Calculated properties

transition-state theory on r2SCAN+rVV10 run on borophosphosilicate glass with three B and two P to 14 Si (modelled as Si28B6P4O75), reaction B-O + HCl → B-Cl + H-O of one molecule with one B-O bond, at one 1.36 Å bond picked as typical, with the attacked B bonded to 3 O, and the leaving O to 1 B and 1 Si at an angle of 137° to the bond (remark: not checked against measurements; the glass is a bond-switching model; may be several orders of magnitude too high; the attacked bond doesn't fully break; no tunnelling or back reaction) finished: log10 of the rate constant in s⁻¹ from the pre-reaction complex at 25 °C = -8.1, base-10 logarithm of the per-bond reaction rate in s⁻¹ under equilibrium with the gas phase (p = 1 bar, T = 25 °C) = -14.3
r2SCAN+rVV10 + harmonic transition-state theory on rescaled rev-vdW-DF2 geometries and vibrations run on outward diffusion of C at the Al/Ni-terminated NiAl(110) surface, 1.4 C atoms/nm², from its most stable site up to 2.15 Å deep to that on the surface (remark: not checked against measurements) finished: log₁₀ k (T = 200 °C, k in s⁻¹) = 12.7, log₁₀ k (T = 300 °C, k in s⁻¹) = 12.8, log₁₀ k (T = 400 °C, k in s⁻¹) = 12.8
transition-state theory on r2SCAN+rVV10 run on amorphous SiO2 with one OH group to six Si (modelled as Si36O75H6), reaction Si-O + NH3 → Si-NH2 + H-O of one molecule with one Si-O bond, at one 1.64 Å bond picked for a low transition state, with the attacked Si bonded to 4 O, and the leaving O to 2 Si at an angle of 120° to the bond (remark: not checked against measurements; the glass is a bond-switching model; may be several orders of magnitude too high; no tunnelling or back reaction) finished: log10 of the rate constant in s⁻¹ from the pre-reaction complex at 25 °C = -1.1, base-10 logarithm of the per-bond reaction rate in s⁻¹ under equilibrium with the gas phase (p = 1 bar, T = 25 °C) = -1.7
BEEF-vdW + harmonic transition-state theory on rescaled rev-vdW-DF2 geometries and vibrations run on O diffusion into the Cu(110) surface, 1.8 O atoms/nm², from its most stable site on the surface to that up to 2.15 Å deep finished: log₁₀ k (T = 200 °C, k in s⁻¹) = -5.7, log₁₀ k (T = 300 °C, k in s⁻¹) = -2.4, log₁₀ k (T = 400 °C, k in s⁻¹) = -0.1
r2SCAN+rVV10 + harmonic transition-state theory on rescaled rev-vdW-DF2 geometries and vibrations run on B diffusion into the Ru(0001) surface, 1.7 B atoms/nm², from its most stable site on the surface to that up to 2.15 Å deep (remark: not checked against measurements) finished: log₁₀ k (T = 200 °C, k in s⁻¹) = -7.7, log₁₀ k (T = 300 °C, k in s⁻¹) = -4.1, log₁₀ k (T = 400 °C, k in s⁻¹) = -1.6
transition-state theory on r2SCAN+rVV10 run on amorphous phase of InGaZnO4, reaction Ga-O + H2 → Ga-H + H-O of one molecule with one Ga-O bond, at one 2.13 Å bond picked for a low transition state, with the attacked Ga bonded to 5 O, and the leaving O to 2 Zn, 1 In and 1 Ga at angles of 93°, 121° and 129° to the bond (remark: not checked against measurements; a learned potential made the glass; the search is unsure in glasses with a metal; reducing the cations instead may be far more favourable; no tunnelling or back reaction) finished: log10 of the rate constant in s⁻¹ from the pre-reaction complex at 400 °C = 9.3, base-10 logarithm of the per-bond reaction rate in s⁻¹ under equilibrium with the gas phase (p = 1 bar, T = 400 °C) = -1.5, log10 of the rate constant in s⁻¹ from the pre-reaction complex at 900 °C = 10.6, base-10 logarithm of the per-bond reaction rate in s⁻¹ under equilibrium with the gas phase (p = 1 bar, T = 900 °C) = 1.9
RPBE + harmonic transition-state theory on rescaled rev-vdW-DF2 geometries and vibrations run on N diffusion into the Mo(110) surface, the most weakly bound atom of an adsorbed layer of 10.7 N atoms/nm² (6 per cell), with the others left on the surface, from its most stable site up to 2.15 Å deep to that 2.15 to 4.3 Å deep (remark: not checked against measurements) finished: log₁₀ k (T = 200 °C, k in s⁻¹) = -4.9, log₁₀ k (T = 300 °C, k in s⁻¹) = -1.8, log₁₀ k (T = 400 °C, k in s⁻¹) = 0.4
BEEF-vdW + harmonic transition-state theory on rescaled rev-vdW-DF2 geometries and vibrations run on fluorine outdiffusion at the silicon-terminated (111) surface of C54 TiSi2, axes a < b < c, 1.5 F atoms/nm², from its most stable site up to 2.15 Å deep to that on the surface (remark: not checked against measurements; the clean surface is partly reconstructed; almost no barrier, so only a formal rate) finished: log₁₀ k (T = 200 °C, k in s⁻¹) = 12.7, log₁₀ k (T = 300 °C, k in s⁻¹) = 12.7, log₁₀ k (T = 400 °C, k in s⁻¹) = 12.7
r2SCAN+rVV10 + harmonic transition-state theory on rescaled rev-vdW-DF2 geometries and vibrations run on F in-diffusion at Si-terminated CoSi2(111), the most weakly bound atom of an adsorbed layer of 10.1 F atoms/nm² (5 per cell), with the others left on the surface, from its most stable site up to 2.58 Å deep to that 2.58 to 5.16 Å deep (remark: not checked against measurements; the thin clean slab is slightly more stable with its upper planes slid; a whole plane shifted sideways, so it may depend on the slab's size; metastable, as a structure with a displaced host atom lies lower) finished: log₁₀ k (T = 200 °C, k in s⁻¹) = 6.6, log₁₀ k (T = 300 °C, k in s⁻¹) = 7.7, log₁₀ k (T = 400 °C, k in s⁻¹) = 8.4
transition-state theory on ωB97M-V//PBE0-D3(BJ) with Lindemann falloff run on gas-phase reaction Al(N(CH3)2)2(acac) → Al(CH3C(O)CHC(CH2)O)(N(CH3)2) + HN(CH3)2, acac: acetylacetonate (remark: this method missed its lab check on main-group rates; the saddle lies below the separated products) finished: log10 of the rate coefficient in s⁻¹ at 300 °C with N2 as bath gas at 100 Pa = 0.4
transition-state theory on CCSD(T)//PBE0-D3(BJ) with Lindemann falloff run on gas-phase reaction Al(C2H5)2I → AlH(C2H5)I + C2H4 (remark: the same calculation in ωB97M-V missed its lab check on main-group rates) finished: log10 of the rate coefficient in s⁻¹ at 300 °C with N2 as bath gas at 100 Pa = -0.1
rev-vdW-DF2 + harmonic transition-state theory run on B diffusion into the Rh(111) surface, 1.8 B atoms/nm², from its most stable site up to 2.15 Å deep to that 2.15 to 4.3 Å deep (remark: not checked against measurements) finished: log₁₀ k (T = 200 °C, k in s⁻¹) = -18.5, log₁₀ k (T = 300 °C, k in s⁻¹) = -13.0, log₁₀ k (T = 400 °C, k in s⁻¹) = -9.2